Calculated properties

* cubic Cu [No. 225], W_Cu-B_i pair, supercell with 108 lattice sites: r2SCAN d(W–B) in the lowest-energy structure found 2.04 Å
* intermediate species in the vapor-phase ligand exchange of WOF₄ with BH₃ producing WH(O)F₃ and BH₂F, in the singlet state, with the new bonds and those yet to be cleaved: ωB97X-V length of the additional W-B bond between the two reactants 2.62 Å, Mayer bond order of the extra tungsten–boron bond connecting the two reactant fragments 0.23, sum of Hirshfeld atomic charges Σq over the fragment from reactant 1 0.08 e